First-principles data

## ordered GaTe0.375Se0.625 in Cm
r2SCAN+D3(BJ) results
mean interlayer distance: 8.210 Å

## Sc4PdNi2Zn in R-3m
HSEsol results
DOS near E_F (about ±0.2 eV): 0.587 states/eV per atom

## Sc2MoGa5 (100) in I4mm, 12.3 Å thin film
PBEsol+DMFT results
long-time d-shell moment in the paramagnet (maximum over sites): 0.305 Bohr magnetons
max. d-shell μ_inst: 1.827 Bohr magnetons
quasi-particle mass in units of the bare band mass: 1.077

## NaInSeTe in Cc
r²SCAN results
unit cell dimension a: 9.881 Å
cell length b: 9.923 Å
lattice constant c: 7.276 Å

## ZrNbCGe (11-20) in P-3m1, 8.1 Å thin film
r²SCAN results
WF: 3.6 eV

## TaPd2 in Immm, Mg substituting for Pd, 1 in 18
HSE06 results
remark: doubtful: it includes the strain energy of another functional's geometry
substitutional energy: 1.0 eV

## Ba2SnBi2 in Immm, (001) surface, 10.2 Å film
r2SCAN+D3(BJ) results
remark: doubtful: it includes the strain energy of another functional's geometry
surface energy σ: 0.8 J m-2

## fergusonite YNbO4 in C2/c, Sc substituting for Nb, 1 in 4
r²SCAN results
total magnetic moment per cell: 2 Bohr magnetons
maximum local spin moment: 0.715 Bohr magnetons